{"compound": "Ga₆NSb₃As₂", "space_group": "Pm, No. 6", "method": "r²SCAN", "average distance from Sb to its 4 nearest neighbors [Å]": 2.598}
{"compound": "ordered GaSb₀.₇₅As₀.₂₅", "space_group": "Amm2, No. 38", "method": "r²SCAN", "average distance from Sb to its 4 nearest neighbors [Å]": 2.646}
{"compound": "Zn₂PSb₂As", "space_group": "Cc, No. 9", "method": "r²SCAN", "average distance from Sb to its 4 nearest neighbors [Å]": 2.618, "average distance from As to its 4 nearest neighbors [Å]": 2.411}
{"compound": "Sr2BiSbO4BrCl", "space_group": "Pm", "method": "HSE", "average distance from Sb to its 4 nearest neighbors [Å]": 2.117, "average distance from Bi to its 4 nearest neighbors [Å]": 2.203}
{"compound": "CdMgCs₂SbAs", "space_group": "I2₁2₁2₁, No. 24", "method": "r²SCAN", "average distance from Sb to its 4 nearest neighbors [Å]": 2.956}
{"compound": "Ir₄Ta₂ScYSb₃P", "space_group": "Pm, No. 6", "method": "HSE", "average distance from Sb to its 4 nearest neighbors [Å]": 2.695, "average distance from P to its 4 nearest neighbors [Å]": 2.700}
{"compound": "In₂Al₆As₆BiSb", "space_group": "Cm, No. 8", "method": "HSE", "average distance from Sb to its 4 nearest neighbors [Å]": 2.622, "average distance from Bi to its 4 nearest neighbors [Å]": 2.666}
{"compound": "Al₃InP₂Sb₂", "space_group": "Cm, No. 8", "method": "r²SCAN", "average distance from Sb to its 4 nearest neighbors [Å]": 2.648}